We ran HSE06 on r2SCAN geometries on an H atom (neighbours Zn at 1.59 Å (which has 3 O), Zn at 1.73 Å (4 O), Ga at 2.13 Å (3 O); nearest O at 2.43 and 2.59 Å) at an O vacancy holding one H (charge 0; as H on metal; the missing O was bonded to 1 Ga and 2 Zn; nearest metals Ga at 1.7 Å, Zn at 1.8 Å, Zn at 2.2 Å, Zn at 2.6 Å and Ga at 3.2 Å) in amorphous mixed oxide of indium, gallium and zinc in the atomic proportions 1:3:6 (remark: a learned potential made the glass; this form is never the stable one in HSE06) and found that its s-like net spin within the atom's PAW radius is 0.052 electrons. When an O atom (neighbours Ga at 1.81 Å (which has 4 O), Zn at 1.95 Å (4 O), In at 2.06 Å (4 O); 2.77 Å from the defect) at an O vacancy holding one H (charge 0; as H on metal; the missing O was bonded to 2 Ga and 1 Zn; nearest metals In at 1.9 Å, Zn at 2.2 Å, Ga at 2.7 Å, In at 3.0 Å and Ga at 3.1 Å) in amorphous mixed oxide of indium, gallium and zinc in the atomic proportions 1:1:2 is calculated with LAK on r2SCAN geometries (remark: a learned potential made the glass; it may ionize in a larger cell; this form is never the stable one in HSE06), the s-like net spin within the atom's PAW radius is 0.008 electrons and the p-orbital spin population in the atom's PAW sphere is 0.074 electrons. We ran HSE06 on r2SCAN geometries on an In atom (neighbours O at 2.08, 2.08, 2.09, 2.20 and 2.21 Å; nearest metal Zn at 3.02 Å; 4.16 Å from the defect) at an O vacancy (charge +1; the missing O was bonded to 2 Ga and 1 Zn; nearest metals Ga at 1.8 Å, Ga at 1.9 Å, Zn at 2.1 Å, Ga at 3.2 Å and In at 3.5 Å) in amorphous mixed oxide of indium, gallium and zinc in the atomic proportions 10:1:1 (remark: a learned potential made the glass; it may ionize in a larger cell; this form is never the stable one in HSE06) and found that its s-like net spin within the atom's PAW radius is 0.006 electrons, its p-orbital spin population in the atom's PAW sphere is 0.004 electrons and its d-orbital spin population in the atom's PAW sphere is 0.001 electrons. We ran r2SCAN on an O atom (neighbours Zn at 2.00 Å (which has 4 O), Zn at 2.10 Å (4 O), In at 2.13 Å (5 O), In at 2.24 Å (6 O); 2.61 Å from the defect) at interstitial H (charge 0; as H on metal; nearest metals Zn at 1.7 Å, Zn at 1.8 Å, Zn at 2.5 Å, Zn at 3.1 Å and In at 3.3 Å) in amorphous In-Zn oxide (In:Zn = 1:2) (remark: a learned potential made the glass; the structure isn't a minimum in HSE06; this form is never the stable one in HSE06) and found that its s-like net spin within the atom's PAW radius is 0.002 electrons and its p-orbital spin population in the atom's PAW sphere is 0.065 electrons. We ran HSE06 on r2SCAN geometries on an In atom (neighbours O at 2.08, 2.16, 2.17, 2.20, 2.25 and 2.32 Å; nearest metal Ga at 2.97 Å; 4.4 Å from the defect) at an O vacancy holding two H (charge +1; as two H on metals; the missing O was bonded to 2 In, 1 Ga and 1 Zn; nearest metals Ga at 2.1 Å, In at 2.2 Å, Zn at 2.3 Å, In at 2.5 Å and Zn at 3.2 Å) in amorphous InGaZnO₄ (remark: a learned potential made the glass; the structure isn't a minimum in HSE06; this form is never the stable one in HSE06) and found that its s-like net spin within the atom's PAW radius is -0.002 electrons, its p-orbital spin population in the atom's PAW sphere is 0.004 electrons and its d-orbital spin population in the atom's PAW sphere is 0.005 electrons. When an O atom (neighbours Ga at 1.89 Å (which has 4 O), Ga at 1.90 Å (4 O), Ga at 2.10 Å (4 O); 3.03 Å from the defect) at an O vacancy (charge +1; the missing O was bonded to 3 Ga; nearest metals Ga at 1.5 Å, Ga at 1.9 Å, Ga at 2.2 Å, Ga at 3.2 Å and Ga at 3.6 Å) in amorphous Ga-Zn oxide (Ga:Zn = 5:1) is calculated with HSE06 on r2SCAN geometries (remark: a learned potential made the glass; this form is never the stable one in HSE06), the s-like net spin within the atom's PAW radius is 0.009 electrons and the p-orbital spin population in the atom's PAW sphere is 0.057 electrons. We ran HSE06 on r2SCAN geometries on an In atom (neighbours O at 2.11, 2.12, 2.24, 2.25, 2.25, 2.41 and 2.52 Å; nearest metal Ga at 3.01 Å; 4.79 Å from the defect) at an O vacancy (charge +1; the missing O was bonded to 3 In and 1 Ga; nearest metals In at 2.1 Å, In at 2.2 Å, In at 2.5 Å, Ga at 3.2 Å and Ga at 3.2 Å) in amorphous In-Ga-O with In:Ga = 1:1 (remark: a learned potential made the glass; this form is never the stable one in HSE06) and found that its s-like net spin within the atom's PAW radius is 0.005 electrons, its p-orbital spin population in the atom's PAW sphere is 0.002 electrons and its d-orbital spin population in the atom's PAW sphere is 0.000 electrons. We ran HSE06 on r2SCAN geometries on an O atom (neighbours Ga at 1.84 Å (which has 4 O), Zn at 1.93 Å (3 O), Zn at 2.14 Å (4 O); 2.18 Å from the defect) at an O vacancy holding one H (charge 0; as H on metal; the missing O was bonded to 1 Ga and 2 Zn; nearest metals Ga at 1.8 Å, Zn at 1.9 Å, Zn at 2.1 Å, Zn at 3.0 Å and Ga at 3.4 Å) in amorphous Ga-Zn-O with Ga:Zn = 1:2 (remark: a learned potential made the glass; this form is never the stable one in HSE06) and found that its s-like net spin within the atom's PAW radius is 0.004 electrons and its p-orbital spin population in the atom's PAW sphere is 0.049 electrons. We ran r2SCAN on an O atom (neighbours Ga at 1.80 Å (which has 3 O), Zn at 1.87 Å (4 O), Zn at 1.94 Å (4 O); 1.63 Å from the defect) at an O vacancy (charge +1; the missing O was bonded to 1 Ga and 2 Zn; nearest metals Ga at 1.5 Å, Zn at 2.1 Å, Zn at 2.2 Å, Ga at 2.9 Å and Ga at 3.2 Å) in amorphous Ga-Zn-O with Ga:Zn = 1:1 (remark: a learned potential made the glass; this form is never the stable one in HSE06) and found that its s-like net spin within the atom's PAW radius is 0.007 electrons and its p-orbital spin population in the atom's PAW sphere is 0.063 electrons. We ran r2SCAN on an O atom (neighbours Zn at 2.05 Å (which has 4 O), In at 2.08 Å (5 O), In at 2.20 Å (5 O), In at 2.36 Å (6 O); 2.45 Å from the defect) at interstitial H (charge 0; as H on metal; nearest metals Zn at 1.7 Å, In at 2.1 Å, Zn at 2.6 Å, In at 2.8 Å and In at 3.0 Å) in amorphous mixed oxide of indium, gallium and zinc in the atomic proportions 2:1:1 (remark: a learned potential made the glass; the structure isn't a minimum in HSE06; this form is never the stable one in HSE06) and found that its s-like net spin within the atom's PAW radius is 0.004 electrons and its p-orbital spin population in the atom's PAW sphere is 0.136 electrons. We ran r2SCAN on an In atom (neighbours O at 2.12, 2.19, 2.21, 2.26 and 2.26 Å; nearest metal In at 3.11 Å; 2.02 Å from the defect) with the most spin in its sphere at an O vacancy (charge +1; the missing O was bonded to 4 In; nearest metals In at 2.0 Å, In at 2.0 Å, In at 2.3 Å, In at 3.6 Å and In at 3.7 Å) in amorphous mixed oxide of indium, gallium and zinc in the atomic proportions 5:1:3 (remark: a learned potential made the glass; it may ionize in a larger cell; this form is never the stable one in HSE06) and found that its s-like net spin within the atom's PAW radius is 0.049 electrons, its p-orbital spin population in the atom's PAW sphere is 0.038 electrons and its d-orbital spin population in the atom's PAW sphere is 0.007 electrons. When an O atom (neighbours Zn at 1.96 Å (which has 4 O), Zn at 1.97 Å (4 O), Zn at 2.02 Å (5 O), Zn at 2.07 Å (5 O); 2.79 Å from the defect) at interstitial H (charge 0; as H on metal; nearest metals Zn at 1.7 Å, Zn at 1.8 Å, Zn at 2.5 Å, Zn at 2.8 Å and Zn at 2.8 Å) in amorphous In-Zn-O with In:Zn = 1:3 is calculated with r2SCAN (remark: a learned potential made the glass; the structure isn't a minimum in HSE06; this form is never the stable one in HSE06), the s-like net spin within the atom's PAW radius is 0.002 electrons and the p-orbital spin population in the atom's PAW sphere is 0.065 electrons. We ran HSE06 on r2SCAN geometries on an O atom (neighbours Zn at 1.97 Å (which has 4 O), Zn at 2.05 Å (4 O), Zn at 2.07 Å (4 O), In at 2.18 Å (3 O); 2.74 Å from the defect) at an O vacancy holding one H (charge 0; as H on metal; the missing O was bonded to 1 In and 2 Zn; nearest metals In at 1.7 Å, Zn at 2.2 Å, Zn at 2.5 Å, Zn at 2.6 Å and Zn at 3.1 Å) in amorphous In-Zn-O with In:Zn = 1:5 (remark: a learned potential made the glass; this form is never the stable one in HSE06) and found that its s-like net spin within the atom's PAW radius is 0.004 electrons and its p-orbital spin population in the atom's PAW sphere is 0.075 electrons. When an In atom (neighbours O at 2.05, 2.10, 2.10, 2.20 and 2.20 Å; nearest metal Zn at 2.98 Å; 5.02 Å from the defect) at an O vacancy (charge +1; the missing O was bonded to 3 In and 1 Ga; nearest metals In at 2.0 Å, In at 2.2 Å, In at 2.3 Å, Ga at 2.9 Å and Zn at 3.2 Å) in amorphous mixed oxide of indium, gallium and zinc in the atomic proportions 3:1:2 is calculated with LAK on r2SCAN geometries (remark: a learned potential made the glass; this form is never the stable one in HSE06), the s-like net spin within the atom's PAW radius is 0.001 electrons, the p-orbital spin population in the atom's PAW sphere is 0.001 electrons and the d-orbital spin population in the atom's PAW sphere is 0.000 electrons. We ran LAK on r2SCAN geometries on a Ga atom (neighbours O at 1.80, 1.82, 1.83 and 1.87 Å; nearest metal Ga at 2.96 Å; 3.23 Å from the defect) at an O vacancy (charge +1; the missing O was bonded to 3 Ga; nearest metals Ga at 1.5 Å, Ga at 1.8 Å, Ga at 2.3 Å, Ga at 3.2 Å and Ga at 3.3 Å) in amorphous Ga₂O₃ (remark: a learned potential made the glass; this form is never the stable one in HSE06) and found that its s-like net spin within the atom's PAW radius is -0.003 electrons, its p-orbital spin population in the atom's PAW sphere is -0.004 electrons and its d-orbital spin population in the atom's PAW sphere is 0.000 electrons. When an O atom (neighbours In at 2.05 Å (which has 5 O), In at 2.07 Å (5 O), In at 2.23 Å (6 O); 2.62 Å from the defect) at an O vacancy (charge +1; the missing O was bonded to 3 In and 1 Zn; nearest metals Zn at 1.9 Å, In at 2.1 Å, In at 2.6 Å, In at 2.6 Å and In at 3.2 Å) in amorphous mixed oxide of indium, gallium and zinc in the atomic proportions 2:1:3 is calculated with r2SCAN (remark: a learned potential made the glass; it may ionize in a larger cell; this form is never the stable one in HSE06), the s-like net spin within the atom's PAW radius is 0.003 electrons and the p-orbital spin population in the atom's PAW sphere is 0.067 electrons. When an O atom (neighbours In at 2.11 Å (which has 5 O), In at 2.11 Å (4 O), In at 2.16 Å (6 O); 2.92 Å from the defect) at an O vacancy (charge +1; the missing O was bonded to 2 In and 1 Ga; nearest metals In at 1.8 Å, In at 2.1 Å, Ga at 2.3 Å, In at 3.0 Å and Ga at 3.4 Å) in amorphous In-Ga-Zn oxide (In:Ga:Zn = 3:2:1) is calculated with LAK on r2SCAN geometries (remark: a learned potential made the glass; it may ionize in a larger cell; this form is never the stable one in HSE06), the s-like net spin within the atom's PAW radius is 0.005 electrons and the p-orbital spin population in the atom's PAW sphere is 0.067 electrons. We ran LAK on r2SCAN geometries on an O atom (neighbours Ga at 1.85 Å (which has 3 O), Ga at 1.86 Å (4 O), Zn at 2.01 Å (4 O); 3.22 Å from the defect) at an O vacancy holding one H (charge 0; as H on metal; the missing O was bonded to 1 Ga and 2 Zn; nearest metals Ga at 1.8 Å, Zn at 1.9 Å, Zn at 2.1 Å, Zn at 3.2 Å and Zn at 3.2 Å) in amorphous In-Ga-Zn oxide (In:Ga:Zn = 1:1:4) (remark: a learned potential made the glass; this form is never the stable one in HSE06) and found that its s-like net spin within the atom's PAW radius is 0.005 electrons and its p-orbital spin population in the atom's PAW sphere is 0.074 electrons. When an In atom (neighbours O at 2.04, 2.06 and 2.12 Å; H at 2.29 Å; nearest metal In at 3.23 Å; 2.07 Å from the defect) with the most spin in its sphere at an O vacancy holding one H (charge 0; as H on metal; the missing O was bonded to 4 In; nearest metals In at 2.1 Å, In at 2.1 Å, In at 2.6 Å, In at 2.6 Å and In at 2.9 Å) in amorphous In-Ga-Zn oxide (In:Ga:Zn = 3:1:1) is calculated with HSE06 on r2SCAN geometries (remark: a learned potential made the glass; it may ionize in a larger cell; this form is never the stable one in HSE06), the s-like net spin within the atom's PAW radius is 0.160 electrons, the p-orbital spin population in the atom's PAW sphere is 0.093 electrons and the d-orbital spin population in the atom's PAW sphere is 0.005 electrons. When an O atom (neighbours Ga at 1.86 Å (which has 3 O), Zn at 1.98 Å (4 O), Zn at 2.19 Å (4 O), In at 2.19 Å (5 O); 2.81 Å from the defect) at an O vacancy (charge +1; the missing O was bonded to 1 In, 1 Ga and 2 Zn; nearest metals Ga at 1.7 Å, Zn at 1.8 Å, Zn at 2.0 Å, In at 2.6 Å and Zn at 3.3 Å) in amorphous mixed oxide of indium, gallium and zinc in the atomic proportions 5:1:6 is calculated with LAK on r2SCAN geometries (remark: a learned potential made the glass; this form is never the stable one in HSE06), the s-like net spin within the atom's PAW radius is 0.003 electrons and the p-orbital spin population in the atom's PAW sphere is 0.046 electrons. We ran LAK on r2SCAN geometries on a Ga atom (neighbours O at 1.82, 1.83 and 1.84 Å; nearest metal Ga at 2.99 Å; 1.98 Å from the defect) with the most spin in its sphere at an O vacancy (charge +1; the missing O was bonded to 3 Ga; nearest metals Ga at 2.0 Å, Ga at 2.1 Å, Ga at 2.4 Å, Ga at 2.8 Å and Ga at 3.3 Å) in amorphous In-Ga-O with In:Ga = 1:2 (remark: a learned potential made the glass; this form is never the stable one in HSE06) and found that its s-like net spin within the atom's PAW radius is 0.079 electrons, its p-orbital spin population in the atom's PAW sphere is 0.084 electrons and its d-orbital spin population in the atom's PAW sphere is 0.010 electrons. When an O atom (neighbours Ga at 1.85 Å (which has 4 O), Ga at 1.90 Å (4 O), Ga at 1.96 Å (5 O); 2.46 Å from the defect) at an O vacancy holding two H (charge +1; as two H on metals; the missing O was bonded to 1 In and 3 Ga; nearest metals Ga at 2.1 Å, Ga at 2.3 Å, In at 2.3 Å, Ga at 2.9 Å and In at 3.6 Å) in amorphous In-Ga oxide (In:Ga = 1:5) is calculated with HSE06 on r2SCAN geometries (remark: a learned potential made the glass; the structure isn't a minimum in HSE06; this form is never the stable one in HSE06), the s-like net spin within the atom's PAW radius is 0.003 electrons and the p-orbital spin population in the atom's PAW sphere is 0.065 electrons. When a Ga atom (neighbours O at 1.83, 1.86 and 1.88 Å; nearest metal Ga at 3.12 Å; 1.86 Å from the defect) with the most spin in its sphere at an O vacancy (charge +1; the missing O was bonded to 3 Ga; nearest metals Ga at 1.9 Å, Ga at 2.1 Å, Ga at 2.4 Å, Ga at 2.8 Å and Zn at 3.1 Å) in amorphous Ga-Zn oxide (Ga:Zn = 2:1) is calculated with LAK on r2SCAN geometries (remark: a learned potential made the glass; this form is never the stable one in HSE06), the s-like net spin within the atom's PAW radius is 0.094 electrons, the p-orbital spin population in the atom's PAW sphere is 0.091 electrons and the d-orbital spin population in the atom's PAW sphere is 0.008 electrons. When a Zn atom (neighbours O at 1.85, 1.86 and 1.92 Å; nearest metal Zn at 3.07 Å; 2.48 Å from the defect) at an O vacancy (charge +1; the missing O was bonded to 1 In and 3 Zn; nearest metals Zn at 1.9 Å, Zn at 2.4 Å, In at 2.4 Å, Zn at 2.5 Å and In at 3.3 Å) in amorphous In-Zn-O with In:Zn = 2:1 is calculated with r2SCAN (remark: a learned potential made the glass; this form is never the stable one in HSE06), the s-like net spin within the atom's PAW radius is 0.006 electrons, the p-orbital spin population in the atom's PAW sphere is 0.015 electrons and the d-orbital spin population in the atom's PAW sphere is 0.011 electrons. We ran HSE06 on r2SCAN geometries on an O atom (neighbours Ga at 1.86 Å (which has 3 O), Zn at 2.01 Å (4 O), Zn at 2.04 Å (4 O), Zn at 2.05 Å (4 O); 2.9 Å from the defect) at an O vacancy (charge +1; the missing O was bonded to 2 Ga and 1 Zn; nearest metals Ga at 1.6 Å, Zn at 2.0 Å, Ga at 2.9 Å, Zn at 3.0 Å and Ga at 3.4 Å) in amorphous Ga-Zn-O with Ga:Zn = 1:5 (remark: a learned potential made the glass; this form is never the stable one in HSE06) and found that its s-like net spin within the atom's PAW radius is 0.006 electrons and its p-orbital spin population in the atom's PAW sphere is 0.057 electrons. When a Zn atom (neighbours O at 1.86, 1.87 and 1.94 Å; nearest metal Zn at 2.78 Å; 2.64 Å from the defect) at interstitial H (charge 0; as H on metal; nearest metals Zn at 1.7 Å, Zn at 2.6 Å, Ga at 2.9 Å, Ga at 3.2 Å and Zn at 3.3 Å) in amorphous mixed oxide of indium, gallium and zinc in the atomic proportions 1:2:1 is calculated with LAK on r2SCAN geometries (remark: a learned potential made the glass; the structure isn't a minimum in HSE06; this form is never the stable one in HSE06), the s-like net spin within the atom's PAW radius is -0.005 electrons, the p-orbital spin population in the atom's PAW sphere is -0.004 electrons and the d-orbital spin population in the atom's PAW sphere is 0.003 electrons. When an In atom (neighbours O at 2.08, 2.12, 2.14, 2.20, 2.30 and 2.35 Å; nearest metal In at 3.04 Å; 4.64 Å from the defect) at an O vacancy (charge +1; the missing O was bonded to 3 In; nearest metals In at 2.0 Å, In at 2.1 Å, In at 2.5 Å, In at 3.4 Å and In at 3.7 Å) in amorphous In2O3 is calculated with HSE06 on r2SCAN geometries (remark: a learned potential made the glass; this form is never the stable one in HSE06), the s-like net spin within the atom's PAW radius is 0.001 electrons, the p-orbital spin population in the atom's PAW sphere is 0.000 electrons and the d-orbital spin population in the atom's PAW sphere is 0.000 electrons. When an In atom (neighbours O at 2.13, 2.14, 2.16, 2.20, 2.31 and 2.43 Å; nearest metal Zn at 3.11 Å; 4.53 Å from the defect) at an O vacancy (charge +1; the missing O was bonded to 3 In and 1 Zn; nearest metals In at 2.1 Å, In at 2.5 Å, Zn at 2.6 Å, In at 2.9 Å and Zn at 3.4 Å) in amorphous In-Zn-O with In:Zn = 1:1 is calculated with LAK on r2SCAN geometries (remark: a learned potential made the glass; it may ionize in a larger cell; this form is never the stable one in HSE06), the s-like net spin within the atom's PAW radius is 0.003 electrons, the p-orbital spin population in the atom's PAW sphere is 0.002 electrons and the d-orbital spin population in the atom's PAW sphere is 0.001 electrons. When an In atom (neighbours O at 2.08, 2.09, 2.16 and 2.22 Å; nearest metal Ga at 2.95 Å; 2.04 Å from the defect) with the most spin in its sphere at an O vacancy (charge +1; the missing O was bonded to 3 In; nearest metals In at 2.0 Å, In at 2.1 Å, In at 2.5 Å, Zn at 3.4 Å and Ga at 3.5 Å) in amorphous mixed oxide of indium, gallium and zinc in the atomic proportions 2:3:1 is calculated with r2SCAN (remark: a learned potential made the glass; this form is never the stable one in HSE06), the s-like net spin within the atom's PAW radius is 0.083 electrons, the p-orbital spin population in the atom's PAW sphere is 0.056 electrons and the d-orbital spin population in the atom's PAW sphere is 0.007 electrons.